Calculated properties

formula, space group, experiment, theory, remark, ΔE_f [eV/atom]
Zn2AsI, I-42d, -, r2SCAN, -, -0.47
Pt2B, Pnnm, -, AM05, doubtful: it includes the strain energy of another functional's geometry, -0.25
ScZr3O, Pm-3m, -, HSE06, -, -1.12
La2O3, R-3c, "La2O3 (A-type hexagonal, P-3m1): formation enthalpy -1793.7 kJ/mol", r²SCAN+rVV10, -, -3.68